Relaxed structures from a DFT study of CH2CH2I adsorbed on Ir(111) precovered with 4.8 I per nm²

They can include metastable forms and reference structures, such as a clean host or a free molecule. Learned potentials proposed many of the starting structures, and made any amorphous part.

A slab (C2H4I6Ir96), relaxed in rev-vdW-DF2 with the first 64 atoms held:
108
Lattice="10.9144 0 0 -5.4572 9.4522 0 0 0 27.5" pbc="T T F"
Ir 1.364 0.788 6
Ir 4.093 0.788 6
Ir 6.822 0.788 6
Ir 9.55 0.788 6
Ir 0 3.151 6
Ir 2.729 3.151 6
Ir 5.457 3.151 6
Ir 8.186 3.151 6
Ir -1.364 5.514 6
Ir 1.364 5.514 6
Ir 4.093 5.514 6
Ir 6.822 5.514 6
Ir -2.729 7.877 6
Ir 0 7.877 6
Ir 2.729 7.877 6
Ir 5.457 7.877 6
Ir 0 0 8.228
Ir 2.729 0 8.228
Ir 5.457 0 8.228
Ir 8.186 0 8.228
Ir -1.364 2.363 8.228
Ir 1.364 2.363 8.228
Ir 4.093 2.363 8.228
Ir 6.822 2.363 8.228
Ir -2.729 4.726 8.228
Ir 0 4.726 8.228
Ir 2.729 4.726 8.228
Ir 5.457 4.726 8.228
Ir -4.093 7.089 8.228
Ir -1.364 7.089 8.228
Ir 1.364 7.089 8.228
Ir 4.093 7.089 8.228
Ir 0 1.575 10.456
Ir 2.729 1.575 10.456
Ir 5.457 1.575 10.456
Ir 8.186 1.575 10.456
Ir -1.364 3.938 10.456
Ir 1.364 3.938 10.456
Ir 4.093 3.938 10.456
Ir 6.822 3.938 10.456
Ir -2.729 6.301 10.456
Ir 0 6.301 10.456
Ir 2.729 6.301 10.456
Ir 5.457 6.301 10.456
Ir -4.093 8.665 10.456
Ir -1.364 8.665 10.456
Ir 1.364 8.665 10.456
Ir 4.093 8.665 10.456
Ir 1.364 0.788 12.684
Ir 4.093 0.788 12.684
Ir 6.822 0.788 12.684
Ir 9.55 0.788 12.684
Ir 0 3.151 12.684
Ir 2.729 3.151 12.684
Ir 5.457 3.151 12.684
Ir 8.186 3.151 12.684
Ir -1.364 5.514 12.684
Ir 1.364 5.514 12.684
Ir 4.093 5.514 12.684
Ir 6.822 5.514 12.684
Ir -2.729 7.877 12.684
Ir 0 7.877 12.684
Ir 2.729 7.877 12.684
Ir 5.457 7.877 12.684
Ir 2.729 0.006 14.901
Ir 8.2 0.005 14.887
Ir 1.348 2.358 14.905
Ir 4.105 2.354 14.898
Ir 6.835 2.384 14.905
Ir 9.544 2.365 14.944
Ir -2.72 4.731 14.933
Ir -0.001 4.706 14.922
Ir 2.723 4.721 14.894
Ir 5.443 4.72 14.921
Ir -1.35 7.067 14.907
Ir 1.369 7.098 14.909
Ir 4.094 7.07 14.933
Ir 6.825 7.077 14.906
Ir -5.44 9.439 14.916
Ir 0 9.441 14.894
Ir 2.733 1.547 17.066
Ir -0.01 1.553 17.145
Ir 5.453 1.578 17.055
Ir 8.202 1.589 17.079
Ir 1.34 3.914 17.055
Ir 4.086 3.921 17.074
Ir 6.814 3.95 17.109
Ir -2.686 6.282 17.07
Ir 0.017 6.292 17.102
Ir 2.743 6.313 17.116
Ir 5.438 6.298 17.126
Ir 4.109 8.644 17.062
Ir -4.105 8.665 17.088
Ir -1.326 8.672 17.062
Ir 1.387 8.655 17.069
Ir -1.354 3.925 17.265
I 6.754 0.908 19.349
I -2.548 8.003 19.348
I 3.083 2.796 19.41
C -1.544 3.922 19.388
I 5.992 5.173 19.534
I 1.385 6.357 19.5
H 8.37 3.538 19.621
H -1.537 4.993 19.666
I -0.229 1.133 19.777
H 0.478 3.664 20.203
C -0.54 3.268 20.284
H -0.86 3.225 21.337

A slab (C2H4I6Ir96), relaxed in rev-vdW-DF2 with the first 64 atoms held:
108
Lattice="10.9144 0 0 -5.4572 9.4522 0 0 0 27.5" pbc="T T F"
Ir 1.364 0.788 6
Ir 4.093 0.788 6
Ir 6.822 0.788 6
Ir 9.55 0.788 6
Ir 0 3.151 6
Ir 2.729 3.151 6
Ir 5.457 3.151 6
Ir 8.186 3.151 6
Ir -1.364 5.514 6
Ir 1.364 5.514 6
Ir 4.093 5.514 6
Ir 6.822 5.514 6
Ir -2.729 7.877 6
Ir 0 7.877 6
Ir 2.729 7.877 6
Ir 5.457 7.877 6
Ir 0 0 8.228
Ir 2.729 0 8.228
Ir 5.457 0 8.228
Ir 8.186 0 8.228
Ir -1.364 2.363 8.228
Ir 1.364 2.363 8.228
Ir 4.093 2.363 8.228
Ir 6.822 2.363 8.228
Ir -2.729 4.726 8.228
Ir 0 4.726 8.228
Ir 2.729 4.726 8.228
Ir 5.457 4.726 8.228
Ir -4.093 7.089 8.228
Ir -1.364 7.089 8.228
Ir 1.364 7.089 8.228
Ir 4.093 7.089 8.228
Ir 0 1.575 10.456
Ir 2.729 1.575 10.456
Ir 5.457 1.575 10.456
Ir 8.186 1.575 10.456
Ir -1.364 3.938 10.456
Ir 1.364 3.938 10.456
Ir 4.093 3.938 10.456
Ir 6.822 3.938 10.456
Ir -2.729 6.301 10.456
Ir 0 6.301 10.456
Ir 2.729 6.301 10.456
Ir 5.457 6.301 10.456
Ir -4.093 8.665 10.456
Ir -1.364 8.665 10.456
Ir 1.364 8.665 10.456
Ir 4.093 8.665 10.456
Ir 1.364 0.788 12.684
Ir 4.093 0.788 12.684
Ir 6.822 0.788 12.684
Ir 9.55 0.788 12.684
Ir 0 3.151 12.684
Ir 2.729 3.151 12.684
Ir 5.457 3.151 12.684
Ir 8.186 3.151 12.684
Ir -1.364 5.514 12.684
Ir 1.364 5.514 12.684
Ir 4.093 5.514 12.684
Ir 6.822 5.514 12.684
Ir -2.729 7.877 12.684
Ir 0 7.877 12.684
Ir 2.729 7.877 12.684
Ir 5.457 7.877 12.684
Ir 8.185 0.002 14.882
Ir 1.382 2.344 14.907
Ir 4.101 2.37 14.909
Ir 6.82 2.363 14.939
Ir 9.548 2.354 14.903
Ir -2.719 4.716 14.935
Ir 0 4.718 14.876
Ir 2.73 4.719 14.902
Ir 5.479 4.726 14.919
Ir -1.361 7.089 14.88
Ir 1.378 7.09 14.908
Ir 4.108 7.093 14.893
Ir 6.824 7.081 14.944
Ir -5.448 9.449 14.927
Ir -2.731 9.435 14.925
Ir -0.001 9.447 14.919
Ir 0.026 1.545 17.073
Ir 2.742 1.568 17.099
Ir 5.457 1.58 17.1
Ir 8.189 1.567 17.086
Ir -1.364 3.942 17.074
Ir 1.394 3.946 17.07
Ir 4.103 3.929 17.07
Ir -2.712 6.288 17.089
Ir 0.034 6.286 17.056
Ir 2.7 6.307 17.074
Ir 5.482 6.317 17.098
Ir -1.356 8.629 17.085
Ir 1.362 8.646 17.093
Ir 4.104 8.666 17.074
Ir 6.852 3.932 17.191
Ir -4.106 8.658 17.229
I 0.088 3.183 19.331
I 3.998 5.686 19.342
I 8.111 0 19.363
I -1.524 7.169 19.412
C -4.252 8.778 19.369
I 4.093 1.664 19.482
H 5.576 8.668 19.543
H 1.494 0.347 19.646
I 7.143 3.885 19.876
C -3.582 7.787 20.243
H 6.877 6.791 20.283
H -3.294 8.155 21.238

A slab (C2H4I6Ir96), relaxed in rev-vdW-DF2 with the first 64 atoms held:
108
Lattice="10.9144 0 0 -5.4572 9.4522 0 0 0 27.5" pbc="T T F"
Ir 1.364 0.788 6
Ir 4.093 0.788 6
Ir 6.822 0.788 6
Ir 9.55 0.788 6
Ir 0 3.151 6
Ir 2.729 3.151 6
Ir 5.457 3.151 6
Ir 8.186 3.151 6
Ir -1.364 5.514 6
Ir 1.364 5.514 6
Ir 4.093 5.514 6
Ir 6.822 5.514 6
Ir -2.729 7.877 6
Ir 0 7.877 6
Ir 2.729 7.877 6
Ir 5.457 7.877 6
Ir 0 0 8.228
Ir 2.729 0 8.228
Ir 5.457 0 8.228
Ir 8.186 0 8.228
Ir -1.364 2.363 8.228
Ir 1.364 2.363 8.228
Ir 4.093 2.363 8.228
Ir 6.822 2.363 8.228
Ir -2.729 4.726 8.228
Ir 0 4.726 8.228
Ir 2.729 4.726 8.228
Ir 5.457 4.726 8.228
Ir -4.093 7.089 8.228
Ir -1.364 7.089 8.228
Ir 1.364 7.089 8.228
Ir 4.093 7.089 8.228
Ir 0 1.575 10.456
Ir 2.729 1.575 10.456
Ir 5.457 1.575 10.456
Ir 8.186 1.575 10.456
Ir -1.364 3.938 10.456
Ir 1.364 3.938 10.456
Ir 4.093 3.938 10.456
Ir 6.822 3.938 10.456
Ir -2.729 6.301 10.456
Ir 0 6.301 10.456
Ir 2.729 6.301 10.456
Ir 5.457 6.301 10.456
Ir -4.093 8.665 10.456
Ir -1.364 8.665 10.456
Ir 1.364 8.665 10.456
Ir 4.093 8.665 10.456
Ir 1.364 0.788 12.684
Ir 4.093 0.788 12.684
Ir 6.822 0.788 12.684
Ir 9.55 0.788 12.684
Ir 0 3.151 12.684
Ir 2.729 3.151 12.684
Ir 5.457 3.151 12.684
Ir 8.186 3.151 12.684
Ir -1.364 5.514 12.684
Ir 1.364 5.514 12.684
Ir 4.093 5.514 12.684
Ir 6.822 5.514 12.684
Ir -2.729 7.877 12.684
Ir 0 7.877 12.684
Ir 2.729 7.877 12.684
Ir 5.457 7.877 12.684
Ir 8.177 0.001 14.938
Ir 6.811 2.342 14.911
Ir -1.358 2.353 14.894
Ir 1.361 2.369 14.917
Ir 4.092 2.37 14.916
Ir -2.72 4.728 14.898
Ir 0.006 4.717 14.927
Ir 2.726 4.719 14.914
Ir 5.473 4.716 14.904
Ir -1.352 7.09 14.881
Ir 1.38 7.085 14.925
Ir 4.093 7.092 14.892
Ir 6.82 7.089 14.912
Ir -5.455 9.449 14.88
Ir -2.714 9.445 14.902
Ir 0.005 9.438 14.948
Ir 8.178 1.548 17.083
Ir 0.019 1.568 17.07
Ir 2.739 1.574 17.058
Ir -1.328 3.946 17.069
Ir 4.105 3.903 17.085
Ir 6.818 3.942 17.068
Ir -2.721 6.294 17.077
Ir 0.02 6.289 17.063
Ir 2.715 6.309 17.076
Ir 5.495 6.304 17.068
Ir -1.357 8.644 17.101
Ir -4.087 8.666 17.076
Ir 4.09 8.662 17.086
Ir 5.445 1.55 17.155
Ir 1.363 3.923 17.184
Ir 1.389 8.642 17.26
I 8.242 3.328 19.32
I 4.249 5.537 19.308
C 1.508 8.42 19.381
I 5.446 9.44 19.36
I -1.875 7.213 19.453
H 0.875 7.564 19.647
H 2.552 8.114 19.57
I 5.036 1.457 19.798
I 1.219 3.773 19.868
C 6.734 0.108 20.325
H 7.565 0.82 20.358
H 0.999 9.24 21.34

A slab (C2H4I6Ir96), relaxed in rev-vdW-DF2 with the first 64 atoms held:
108
Lattice="10.9144 0 0 -5.4572 9.4522 0 0 0 27.5" pbc="T T F"
Ir 1.364 0.788 6
Ir 4.093 0.788 6
Ir 6.822 0.788 6
Ir 9.55 0.788 6
Ir 0 3.151 6
Ir 2.729 3.151 6
Ir 5.457 3.151 6
Ir 8.186 3.151 6
Ir -1.364 5.514 6
Ir 1.364 5.514 6
Ir 4.093 5.514 6
Ir 6.822 5.514 6
Ir -2.729 7.877 6
Ir 0 7.877 6
Ir 2.729 7.877 6
Ir 5.457 7.877 6
Ir 0 0 8.228
Ir 2.729 0 8.228
Ir 5.457 0 8.228
Ir 8.186 0 8.228
Ir -1.364 2.363 8.228
Ir 1.364 2.363 8.228
Ir 4.093 2.363 8.228
Ir 6.822 2.363 8.228
Ir -2.729 4.726 8.228
Ir 0 4.726 8.228
Ir 2.729 4.726 8.228
Ir 5.457 4.726 8.228
Ir -4.093 7.089 8.228
Ir -1.364 7.089 8.228
Ir 1.364 7.089 8.228
Ir 4.093 7.089 8.228
Ir 0 1.575 10.456
Ir 2.729 1.575 10.456
Ir 5.457 1.575 10.456
Ir 8.186 1.575 10.456
Ir -1.364 3.938 10.456
Ir 1.364 3.938 10.456
Ir 4.093 3.938 10.456
Ir 6.822 3.938 10.456
Ir -2.729 6.301 10.456
Ir 0 6.301 10.456
Ir 2.729 6.301 10.456
Ir 5.457 6.301 10.456
Ir -4.093 8.665 10.456
Ir -1.364 8.665 10.456
Ir 1.364 8.665 10.456
Ir 4.093 8.665 10.456
Ir 1.364 0.788 12.684
Ir 4.093 0.788 12.684
Ir 6.822 0.788 12.684
Ir 9.55 0.788 12.684
Ir 0 3.151 12.684
Ir 2.729 3.151 12.684
Ir 5.457 3.151 12.684
Ir 8.186 3.151 12.684
Ir -1.364 5.514 12.684
Ir 1.364 5.514 12.684
Ir 4.093 5.514 12.684
Ir 6.822 5.514 12.684
Ir -2.729 7.877 12.684
Ir 0 7.877 12.684
Ir 2.729 7.877 12.684
Ir 5.457 7.877 12.684
Ir 0.002 0.002 14.881
Ir 8.182 0 14.929
Ir 6.812 2.343 14.91
Ir 1.363 2.374 14.921
Ir 4.093 2.374 14.909
Ir 9.551 2.359 14.902
Ir -2.723 4.738 14.911
Ir -0.013 4.721 14.915
Ir 2.727 4.728 14.897
Ir 5.478 4.717 14.904
Ir -4.088 7.093 14.923
Ir -1.347 7.081 14.928
Ir 1.377 7.089 14.934
Ir 4.093 7.096 14.896
Ir -2.721 9.444 14.885
Ir 0.012 9.438 14.912
Ir 8.176 1.547 17.069
Ir 0.025 1.583 17.083
Ir 2.734 1.579 17.056
Ir 5.442 1.552 17.118
Ir -1.351 3.941 17.079
Ir 1.375 3.919 17.116
Ir 4.097 3.91 17.088
Ir 6.807 3.939 17.068
Ir 0.009 6.298 17.117
Ir 2.741 6.327 17.064
Ir 5.497 6.307 17.063
Ir -1.359 8.65 17.055
Ir -4.067 8.672 17.082
Ir 4.099 8.669 17.085
Ir -2.721 6.322 17.174
Ir 1.371 8.654 17.236
I 8.07 3.051 19.322
I 4.25 5.524 19.327
I -0.007 0.101 19.362
C 1.546 8.702 19.358
I 0.576 4.969 19.492
H 1.935 7.703 19.631
H 2.323 9.433 19.621
I 4.682 1.318 19.685
I -2.806 6.678 19.843
H -0.448 8.138 20.092
C 0.336 8.894 20.211
H 0.562 9.069 21.275

A slab (C2H4I6Ir96), relaxed in rev-vdW-DF2 with the first 64 atoms held:
108
Lattice="10.9144 0 0 -5.4572 9.4522 0 0 0 27.5" pbc="T T F"
Ir 1.364 0.788 6
Ir 4.093 0.788 6
Ir 6.822 0.788 6
Ir 9.55 0.788 6
Ir 0 3.151 6
Ir 2.729 3.151 6
Ir 5.457 3.151 6
Ir 8.186 3.151 6
Ir -1.364 5.514 6
Ir 1.364 5.514 6
Ir 4.093 5.514 6
Ir 6.822 5.514 6
Ir -2.729 7.877 6
Ir 0 7.877 6
Ir 2.729 7.877 6
Ir 5.457 7.877 6
Ir 0 0 8.228
Ir 2.729 0 8.228
Ir 5.457 0 8.228
Ir 8.186 0 8.228
Ir -1.364 2.363 8.228
Ir 1.364 2.363 8.228
Ir 4.093 2.363 8.228
Ir 6.822 2.363 8.228
Ir -2.729 4.726 8.228
Ir 0 4.726 8.228
Ir 2.729 4.726 8.228
Ir 5.457 4.726 8.228
Ir -4.093 7.089 8.228
Ir -1.364 7.089 8.228
Ir 1.364 7.089 8.228
Ir 4.093 7.089 8.228
Ir 0 1.575 10.456
Ir 2.729 1.575 10.456
Ir 5.457 1.575 10.456
Ir 8.186 1.575 10.456
Ir -1.364 3.938 10.456
Ir 1.364 3.938 10.456
Ir 4.093 3.938 10.456
Ir 6.822 3.938 10.456
Ir -2.729 6.301 10.456
Ir 0 6.301 10.456
Ir 2.729 6.301 10.456
Ir 5.457 6.301 10.456
Ir -4.093 8.665 10.456
Ir -1.364 8.665 10.456
Ir 1.364 8.665 10.456
Ir 4.093 8.665 10.456
Ir 1.364 0.788 12.684
Ir 4.093 0.788 12.684
Ir 6.822 0.788 12.684
Ir 9.55 0.788 12.684
Ir 0 3.151 12.684
Ir 2.729 3.151 12.684
Ir 5.457 3.151 12.684
Ir 8.186 3.151 12.684
Ir -1.364 5.514 12.684
Ir 1.364 5.514 12.684
Ir 4.093 5.514 12.684
Ir 6.822 5.514 12.684
Ir -2.729 7.877 12.684
Ir 0 7.877 12.684
Ir 2.729 7.877 12.684
Ir 5.457 7.877 12.684
Ir -0.001 0.002 14.879
Ir 8.185 0.002 14.932
Ir 6.815 2.347 14.912
Ir -1.365 2.364 14.912
Ir 1.36 2.368 14.901
Ir 4.097 2.367 14.901
Ir -2.718 4.737 14.924
Ir -0.007 4.729 14.889
Ir 2.729 4.724 14.89
Ir 5.481 4.716 14.91
Ir -4.088 7.089 14.93
Ir 1.377 7.087 14.934
Ir 4.096 7.095 14.897
Ir -2.727 9.443 14.886
Ir 0.016 9.434 14.911
Ir -1.357 7.098 14.952
Ir 2.72 1.591 17.049
Ir 0.018 1.583 17.079
Ir 5.465 1.565 17.085
Ir 8.178 1.565 17.094
Ir 1.39 3.913 17.085
Ir 4.101 3.901 17.081
Ir 6.826 3.926 17.093
Ir -1.335 3.95 17.076
Ir 0.017 6.302 17.105
Ir 2.736 6.311 17.065
Ir 5.495 6.297 17.072
Ir -4.083 8.665 17.078
Ir -1.36 8.651 17.088
Ir 4.099 8.668 17.083
Ir -2.724 6.316 17.201
Ir 1.39 8.639 17.218
I 4.147 5.463 19.328
I -0.011 0.099 19.36
I 4.258 0.675 19.394
I 0.263 4.738 19.383
C 1.567 8.58 19.361
I 7.639 2.823 19.466
H 2.011 7.582 19.528
H 2.311 9.337 19.634
I -2.905 6.548 19.881
C 0.378 8.666 20.238
H -0.256 7.773 20.284
H 0.551 9.11 21.228
